First-principles data

[r2SCAN+D3(BJ)-ATM+SOC] B1 Ru3 in No. 63, (110)-oriented surface, 5.3 Å film (remark: doubtful: it includes the strain energy of another functional's geometry): surface energy = 3.74 J/m²
[DFT-r2SCAN] Al1 Ta1 W6 in No. 123, substitutional Si on the Al site (Si_{Al}), 1 in 4: density of states within about 0.4 eV of the Fermi level = 0.643 states/eV per atom
[optPBE-vdW] F3 O1 Os1 in No. 63, two-dimensional crystal, 1 layer: work function = 7.93 eV
[SCAN] C15 TaV2 in No. 227, substitutional Pb on the Ta site (Pb_{Ta}), 1 in 8: density of states within about 0.4 eV of the Fermi level = 1.039 states/eV per atom
[DFT (LDA)] Ga1 In1 P1 Sb1 in No. 156, (11-20)-oriented surface, 8.4 Å film: surface energy = 0.33 J/m²
[PET-OMAD-S (machine-learned potential)] Ag2 Cu3 Pd4 in No. 12, neutral Ag monovacancy (V_{Ag}), 36-atom cell, from the pure elements: formation energy = 1.44 eV
[HISS] V2MoAu in P4/mmm, (110) surface, 8.8 Å film: work function = 4.51 eV
[DFT-PBEsol] Cd1 S2 Zn1 in No. 26, (010)-oriented surface, 13.8 Å film: electron affinity = 4.14 eV
[DFT-r2SCAN] CoSn2 in I4/mcm, Sc substituting for Co, 1 in 8: substitution energy = -0.63 eV
[MACE-MPA-0 (machine-learned potential)] YNb2Pd9 in P4/mmm, W substituting for Nb, 1 in 8: substitution energy = 1.57 eV
[GFN1-xTB (tight binding)] Li1 W15 in No. 166, far pair (remark: doubtful: it includes the strain energy of another functional's geometry): interaction energy of the pair (negative for attraction) = 0.201 eV
[r2SCAN+D4] In3 Se2 in No. 166, (10-11)-oriented surface, 3.5 Å film: theoretical band gap = 0.00 eV
[DFT-r2SCAN] Fe4Pt3Ni in P4/mmm, (110) surface, 5.6 Å film: magnetic moment = 1.84 μB per atom
[GFN1-xTB (tight binding)] Ge13 Sn1 in No. 44: density of states within about 0.4 eV of the Fermi level = 0.073 states/eV per atom
[DFT-r2SCAN] gasparite-(La) (lanthanum arsenate), substitutional Si on the As site (Si_{As}), 1 in 4: net spin moment of the cell = 1 μB, largest spin moment on one atom = 0.454 μB
[DFT-r2SCAN] Au2 Hf1 Zn1 in No. 225, (110)-oriented surface, 6.9 Å film: work function = 4.21 eV
[DFT-PBEsol] diiron silicide in No. 164, substitutional Sb on the Si site (Sb_{Si}), 8.33% Sb: density of states within about 0.4 eV of the Fermi level = 0.696 states/eV per atom, spin polarisation near the Fermi level = 20.44 %, net spin moment of the cell = 25.12 μB, largest spin moment on one atom = 2.591 μB
[DFT-PBEsol] As1 Ga2 Sb1 in No. 31, substitutional Zn on the Ga site (Zn_{Ga}) (site 3 of 4), 1 in 16: substitution energy = 0.46 eV
[DFT (LDA)] Gd1 K1 S2 in No. 166: largest spin moment on one atom = 7.085 μB
[DFT-PBEsol] MnZnFe4O8 in F-43m, Pt substituting for Fe, 1 in 8: largest spin moment on one atom = 3.793 μB
[DFT-r2SCAN] Al2 Co1 Ta1 in No. 123, (110)-oriented surface, 10.0 Å film (remark: doubtful): magnetic moment = 0.16 μB per atom
[SevenNet-0 (machine-learned potential)] Cd1 Cs2 F6 Li1 in No. 225: formation energy = -2.34 eV per atom
[HISS] Cs2AgCl in Cmcm, (001) surface, 4.9 Å film (remark: doubtful: it includes the strain energy of another functional's geometry): surface energy = 0.15 J/m²
[HSE12s] Sc2HfZr3Zn6 in I4mm: volume = 18.6 Å³ per atom